Computed values

Crystal	Functional	Nb–C distance in the transition state, breaking bond [Å]	TS imaginary mode frequency with a frozen slab (absolute value) [1/cm]	Total net Bader charge of the adsorbed species in the TS geometry [e]	ZPE correction to E_a,fwd [eV]
splitting of Nb(CO)4* into Nb(CO)3* and CO* on the NbSi2(10-12) surface with silicon as the outermost layer	rev-vdW-DF2	2.30	222	-0.24	-0.03